{"compound": "C5H6ClN3O", "space_group": "Pnma, No. 62", "method": "r2SCAN+rVV10", "E_f [eV per atom]": -0.2}
{"compound": "Mn3CrTa2", "space_group": "R-3m, No. 166", "method": "r²SCAN", "E_f [eV per atom]": -0.1}
{"compound": "ScAg3", "space_group": "Pmmn", "method": "r²SCAN", "E_f [eV per atom]": -0.2}
{"compound": "Ga41V8", "space_group": "R-3, No. 148", "method": "r²SCAN", "E_f [eV per atom]": -0.2}
{"compound": "AuCuBa2Sb2", "space_group": "P-6m2, No. 187", "method": "r2SCAN+rVV10", "E_f [eV per atom]": -0.9}
{"compound": "TaAl3LaSr3O12", "space_group": "Cmmm, No. 65", "method": "r²SCAN", "E_f [eV per atom]": -3.3}
{"compound": "AlTa4C2", "space_group": "Cmcm, No. 63", "method": "r²SCAN", "E_f [eV per atom]": -0.5}
{"compound": "BiGaIn2", "space_group": "P21/m, No. 11", "method": "r2SCAN+rVV10", "E_f [eV per atom]": 0.1}
{"compound": "Rh3Fe2Si", "space_group": "Cmmm, No. 65", "method": "r²SCAN", "E_f [eV per atom]": -0.5}
{"compound": "Sc3Ir4Ga", "space_group": "R-3m", "method": "r²SCAN", "E_f [eV per atom]": -1.0}
{"compound": "Nb3ScCa4N8", "space_group": "R-3m, No. 166", "method": "r²SCAN", "E_f [eV per atom]": -1.5}
{"compound": "Ni2Hf6N", "space_group": "C2/m, No. 12", "method": "r²SCAN", "E_f [eV per atom]": -0.7}
{"compound": "HfTeSe4", "space_group": "C2/m, No. 12", "method": "r2SCAN+rVV10", "E_f [eV per atom]": -0.8}
{"compound": "anti-Th3P4-type Y4Sb3", "method": "r2SCAN+rVV10", "E_f [eV per atom]": -1.2}
{"compound": "Rb2HgZnF6", "space_group": "Fm-3m", "method": "r²SCAN", "E_f [eV per atom]": -2.5}
{"compound": "Np2Li2NaO7", "space_group": "I4/mmm, No. 139", "method": "r²SCAN", "E_f [eV per atom]": -2.8}
{"compound": "CaFr2At4", "space_group": "I4/mmm, No. 139", "method": "r2SCAN+rVV10", "E_f [eV per atom]": -1.5}
{"compound": "GdRbP2Se6", "space_group": "P21, No. 4", "method": "r2SCAN+rVV10", "E_f [eV per atom]": -0.9}
{"compound": "RhNiScSi2", "space_group": "I-4m2, No. 119", "method": "r²SCAN", "E_f [eV per atom]": -0.9}
{"compound": "GaRu2", "space_group": "I4/mmm, No. 139", "method": "r²SCAN", "E_f [eV per atom]": -0.2}
{"compound": "Zn5Ge", "space_group": "Cmmm", "method": "r²SCAN", "E_f [eV per atom]": 0.1}
{"compound": "CuNa2KF8", "space_group": "P-1, No. 2", "method": "r²SCAN", "E_f [eV per atom]": -2.1}
{"compound": "CoNiKCl6", "space_group": "P312, No. 149", "method": "r2SCAN+U+rVV10", "E_f [eV per atom]": -1.1}
{"compound": "AcMgIO6", "space_group": "P312", "method": "r²SCAN", "E_f [eV per atom]": -2.0}
{"compound": "CrGeOS", "space_group": "Imm2, No. 44", "method": "r2SCAN+rVV10", "E_f [eV per atom]": -0.9}
{"compound": "VY3O6", "space_group": "Cmc21, No. 36", "method": "r2SCAN+U", "E_f [eV per atom]": -3.5}
{"compound": "Al3MnHf2", "space_group": "R-3m, No. 166", "method": "r²SCAN", "E_f [eV per atom]": -0.5}
{"compound": "Mg2TaWO6", "space_group": "R3", "method": "r2SCAN+U", "E_f [eV per atom]": -2.7}
{"compound": "In2CdCsCl5", "space_group": "I4/mcm, No. 140", "method": "r2SCAN+rVV10", "E_f [eV per atom]": -1.4}
{"compound": "FeMgBa2O6", "space_group": "Fm-3m, No. 225", "method": "r2SCAN+U", "E_f [eV per atom]": -2.3}
{"compound": "SbNSe", "space_group": "P21/c, No. 14", "method": "r2SCAN+rVV10", "E_f [eV per atom]": -0.1}
{"compound": "NiPd2Te6", "space_group": "C2/m", "method": "r2SCAN+rVV10", "E_f [eV per atom]": -0.3}